Simulation summary

| crystal | space group | system | functional | work function Φ [eV] |
|---|---|---|---|---|
| La$_{2}$Cr$_{2}$Co$_{12}$Si$_{3}$ | R-3m, No. 166 | (10-11) slab | r2SCAN meta-GGA | 3.5 |
| Co$_{2}$Pd | I4/mmm, No. 139 | (102) slab | r2SCAN meta-GGA | 4.7 |